H-capped Ge(111) with H bonded 1:1 to the top-layer Ge atoms, surface Ge atom (bonded to 4 Ge; 0.8 Å below the surface's top heavy atom; one of 9 alike) by HSE06 ΔSCF on r2SCAN+rVV10 geometries (remark: a 3p hole stands in for the 3d one) -> Ge 3d5/2 BE (vs. E_vac, one-point calibration to experiment) 33.89 eV, Ge 3d5/2 binding energy shift relative to the substrate peak 0.07 eV